First-principles data

Within DFT (PBEsol), Cu7Hg3 (C2/m, No. 12) (+1.5% uniaxial strain parallel to [001]) (remark: doubtful) is found to have a strain energy per atom of 0.959 meV per atom.